First-principles data

wurtzite CoO(0001) with 5.7 bridging OH per nm² (a model of cobalt's native oxide) versus amorphous SiO2 with 4.1 OH per nm², initial uptake of tricarbonyl(trimethylenemethane)ruthenium after the inhibitor acetic acid (100 Pa; a layer with a one-molecule gap in each cell wherever it stays), precursor at 10 Pa | transition-state theory on HSE06-D3(BJ)//r2SCAN+rVV10 (no better than guessing on published processes) (remark: r2SCAN+rVV10 missed its lab check on sticking probabilities; first steps on ideal surfaces, not a film's selectivity; one patch of a glass that a learned potential made; the reference surface relaxed to a lower form; the slab has a lower form; this approach missed its lab check on selectivity; uptake on oxidised Co may be too high) | log₁₀(r(oxidised Co)/r(SiO2)), T = 150 °C: -4.8